Calculated properties

r2SCAN+rVV10 run on CsCl-type TbZn(100)/α-W(110) interface, fit 4 finished: ideal work of separation (W_sep) = 3.74 J/m², shortest interfacial contact distance = 2.48 Å, junction contact potential = -0.650 eV
r2SCAN+rVV10 run on tetragonal BaNb7O9(001)/cubic HfC(100) interface finished: ideal work of separation (W_sep) = 1.17 J/m², shortest interfacial contact distance = 2.22 Å, junction contact potential = -1.33 eV